Calculated properties

[PBEsol] Y3CdO (Pm-3m): ΔH_f = -1.43 eV atom⁻¹
[r2SCAN] Th2N2Te (P-3m1): magnetic moment = 0.00 Bohr magnetons per atom
[r²SCAN with spin-orbit coupling] Li2PbGeS4 (I-42m): r2SCAN spin splitting at the valence band maximum = 0.000 meV, α_R (VBM, r2SCAN) = 0.02 eV Å, r2SCAN spin splitting at the conduction band minimum = 1376 meV, valley splitting at the valence band maximum (r2SCAN) = 0.000 meV
[r²SCAN+rVV10] BaSi7 (C2/m): ΔH_f = -0.07 eV atom⁻¹
[HSE06] NaAg2SbO4 (P2/c): theoretical min. direct gap = 2.08 eV
[the Bethe-Salpeter equation (on r²SCAN's bands)] Cs2NaSbCl6 double perovskite: BSE-calculated electron–hole binding energy of the lowest-lying spin-singlet exciton = 0.851 eV, splitting between the lowest singlet and the lowest bright exciton = 0.000 meV, total oscillator strength per unit volume of the lowest-energy bright exciton = 2.94 per nm³, oscillator strength of the first bright exciton along its strongest polarization direction = 2.9 per nm³, ΔE_ST = 1041.8 meV
[r2SCAN] SrPdH2F (P4/mmm): volume = 13.1 Å^3/atom
[r²SCAN+rVV10, for the best-conducting or the mean polarisation] Ca3MgPt2 (P21/m) (remark: above a zero of ε1 at 2.94 eV that is too damped to count): E_pl of the lowest plasmon mode (best-conducting or average polarization) = 9.77 eV
[r²SCAN+rVV10] Mn3GeTe4 (R-3m): maximum local magnetic moment = 4.37 μB, saturation magnetisation μ_0M_s = 0.00 T, energy of the lowest non-ferromagnetic order relative to the ferromagnetic state = -111 meV per magnetic atom
[r²SCAN+rVV10] TlSb (Pm-3m): α_sol (flat surface) = 20 %, localized surface plasmon resonance quality factor −ε_1/ε_2 at 633 nm = 1.16, R at 633 nm = 73 %, visible light transmission (VLT) at 10 nm film thickness = 26 %, ΔR between polarizations at 633 nm = 0 points
[r2SCAN] SrHgSn2O6 (R32): volume = 12.9 Å^3/atom
[r2SCAN] NaCa4 (P63/mmc): theoretical E_g = 0.00 eV
[r2SCAN] HfB12 (Fm-3m): magnetic moment = 0.00 Bohr magnetons per atom
[r²SCAN+rVV10] NbOBr2 (C2): volume = 22.8 Å^3/atom
[r²SCAN+rVV10] SiSe2 (Pna21): maximum eigenvalue of the hole effective-mass tensor = 2.68 m₀, energy separation to the next band at the valence band maximum = 0.15 eV, smallest splitting between the lowest and next conduction bands near the conduction band minimum = 0.00 eV, minimum energy spacing between the highest and second-highest valence bands near the band edge = 0.09 eV
[QSGW] KIrTe2 (R-3m): E_g^dir (QSGW) = 1.83 eV